Compound & Space group & System & Theory & Remark & Result \\
\hline
Mg3HgS4 & P-43m & - & HSE06 & - & formation enthalpy -1.2 eV per atom \\
Ti$_{2}$Pt$_{8}$Zn$_{3}$InGa$_{2}$ & I4/mmm & - & PET-OMat-S (machine-learned potential) & without LO-TO splitting & highest optical phonon frequency at Γ 254 cm-1 \\
In7NAs6 & R3m & -0.8% biaxial strain in the (0001) plane & r2SCAN & - & out-of-plane strain normal to (0001) 0.477 % \\
Mo2Cu3Ni3 & P-6m2 & +2.4% shear strain between [0001] and [11-20] & EAM (force field) & doubtful: the cells may differ in a second way, such as a distortion that only some of them made, so their differences needn't come from the stated change & E(ε) − E(0) -5.735 meV per atom; shear stress σ$_{s}$ -0.486 GPa \\